compound, space group, system, functional, calculated energy gap [eV], experimental value
Na3LiCd2Ge2Se8, P-4, -, HSE06 hybrid DFT, 2.61, -
PtVO4, P2_1/m, -, r2SCAN+U, 0.78, -
Lu2Cu3FeO6, C2/m, -, r2SCAN+U, 1.86, -
AlZr4N3, P6_3/mmc, without spin polarization, r2SCAN meta-GGA, 0.00, -
Cs3CuSiPoTe3, P2_12_12_1, -, HSE06 hybrid DFT, 2.03, -
ordered Sn0.75Ge0.25O2, Cmmm, -, HSE06 hybrid DFT, 2.85, -
Ba2CaBi2, Pnma, -, r2SCAN+rVV10, 0.49, -
Ba2MgUO6, Fm-3m, -, r2SCAN meta-GGA, 2.31, -
Be6Al4Si8C11N4, Cm, -, DD-r2SCANH, 1.87, -
TeSe3, P3_121, -, HSE06 with spin-orbit coupling, 1.52, -
Ru2TiGe, Fm-3m, -, HSE06 hybrid DFT, 0.69, -
Tl2Ca2Pb2Mg3Ge4S16, I-42d, -, HSE06 hybrid DFT, 3.18, -
Fe3ScO6, Ia-3, -, r2SCAN meta-GGA, 1.52, -
Cu2AuNbTe4, P-42m, -, DD-r2SCANH with spin-orbit coupling, 1.25, -
In2Se3, Cc, -, r2SCAN+rVV10, 1.03, "In2Se3 (phase not stated): band gap 1.3 eV (indirect, bulk)"
TlInSe2, I4/mcm, -, HSE06+D3, 0.93, band gap 1.2 eV (indirect)